| Crystal | System | Method | Remark | Electronic energy ΔE of the prereaction complex referenced to the free reactants [kJ mol⁻¹] | Electronic energy ΔE of transition state 1 (3 hydrogen transfers and Si–F bond formation) referenced to the free reactants [kJ mol⁻¹] | Relative electronic energy of the adduct intermediate (separated reactants set to zero) [kJ mol⁻¹] | ΔE(TS2, Si–O cleavage) relative to separated reactants [kJ mol⁻¹] | Eel(product complex) − Eel(separated reactants) [kJ mol⁻¹] |
|---|---|---|---|---|---|---|---|---|
| aqueous cleavage of the Si-O bond of Si(OH)3-OCH3 (a cluster model of deposited SiO2) by HF with H3O⁺ | microsolvated by 3 additional H2O, c(preassociated etchant) = 1 mol/L, associative path | ωB97M-V/SMD//B3LYP-D4 | this method missed its lab check | -46.5 | -14.2 | -72.0 | -54.3 | -87.4 |